DFT-PBEsol gives CdSnO3 in R3m a mean atomic volume of 13 Å3/atom.
PBE0 gives Ag2BiNbO6 in R-3 (remark: doubtful: the step to a band edge, which was taken from another method's bands, may not hold here) a theoretical band gap Eg of 1.8 eV.